When Ba<sub>2</sub>AgAuSb<sub>2</sub> (Pc) (+0.5% uniaxial strain parallel to [100]) is calculated with HSE06, the calculated band gap is 0.34 eV.
We ran r2SCAN on HfPdAgAl (F-43m) and found that its calculated band gap is 0.00 eV.
We ran PBEsol+D3 on InAlSb2 (R3m) (+0.75% biaxial strain in the (0001) plane) and found that its calculated band gap is 0.29 eV.
When CaMg2Bi2 (P-3m1) (-1.5% biaxial strain in the (0001) plane) is calculated with rSCAN, the calculated band gap is 1.17 eV.